Calculated properties

Compound; Space group; System; Theory; Remark; Result
Ti2AlN; P63/mmc; Ru on Al's site; PBEsol on r2SCAN geometries; not checked against measurements; solution energy (against bulk Ru and bulk Al) 0.69 eV
TiN (titanium mononitride); Fm-3m; nickel on the nitrogen site; r²SCAN; not checked against measurements; solution energy (against bulk Ni and N2) 5.61 eV
TaSi2 (tantalum disilicide); P6_222; tungsten on the tantalum site; PBEsol on r2SCAN geometries; not checked against measurements; solution energy (against bulk W and bulk Ta) 0.65 eV
NiSi (nickel monosilicide); Pnma; iron on the nickel site, element-rich limits at μ_i = μ_i(pure element) or where a vacancy formation energy reaches zero, other compounds neglected; RPBE on r2SCAN geometries; not checked against measurements; "solution energy (Ni-rich, Fe from bulk Fe) 0.11 eV; solution energy (Si-rich, Fe from bulk Fe) -0.82 eV"
Ni3Al (trinickel aluminide); Pm-3m; hydrogen interstitial, lowest-energy site, H coordinated by 6 Ni, relative to gas-phase H2; RPBE on rescaled r2SCAN geometries; "not checked against measurements; run without spin, though r2SCAN would give the crystal moments"; "solution energy (without zero-point energy) -0.28 eV; solution energy (with zero-point energy from r2SCAN) -0.26 eV"
hydrogenated amorphous silicon carbonitride (a-SiCN:H, 39 at.% H, Si36N22C28H54 cell); -; one Ne atom, most stable location in one simulation box, center-to-nearest-atom distance in undisturbed glass: 2.54 Å, shortest contact: Ne···H 2.55 Å; r2SCAN on r2SCAN+rVV10 geometries; "not checked against measurements; the glass is a bond-switching model"; solution energy (from the free gas, negative if bound) -0.06 eV
lithium interstitial in amorphous Al3O3N; -; q = +1 e, Fermi level in mid-gap, arithmetic mean over the global-minimum sites of the cells; DD-PBE0 on r2SCAN geometries; "not checked against measurements; a learned potential made the glass"; solution energy (against a free Li atom) -3.55 eV
a-Si4O5N2; -; one He atom, most stable location in one simulation box, center-to-nearest-atom distance in undisturbed glass: 2.86 Å, shortest contact: He···O 2.87 Å; rev-vdW-DF2 on r2SCAN+rVV10 geometries; "not checked against measurements; a learned potential made the glass"; solution energy (from the free gas, negative if bound) -0.05 eV
one Na atom inserted into a silicon-rich a-SiN:H network containing 13% hydrogen; -; in the 0 charge state, mean over the most stable site of each cell; PBEsol on r2SCAN geometries; "not checked against measurements; the glass is a bond-switching model; charge or spin leaves the guest in some cells"; "solution energy (against bulk Na) -0.15 eV; solution energy (against a free Na atom) -1.30 eV"
cadmium interstitial in amorphous Al2O3; -; q = +1 e, Fermi level in mid-gap, arithmetic mean over the global-minimum sites of the cells; PBEsol on r2SCAN geometries; "not checked against measurements; a learned potential made the glass"; "solution energy (against bulk Cd) 1.76 eV; solution energy (against a free Cd atom) 0.57 eV"
copper interstitial in amorphous GeO2; -; q = +2 e, Fermi level in mid-gap, arithmetic mean over the global-minimum sites of the cells; r2SCAN+rVV10 on r2SCAN geometries; "not checked against measurements; a learned potential made the glass"; "solution energy (against bulk Cu) 1.09 eV; solution energy (against a free Cu atom) -3.04 eV"
extra Cu atom in amorphous phosphosilicate with eight Si per P; -; q = -1 e, Fermi level in mid-gap, arithmetic mean over the global-minimum sites of the cells; DD-PBE0 on r2SCAN geometries; "not checked against measurements; the glass is a bond-switching model"; solution energy (against a free Cu atom) 0.52 eV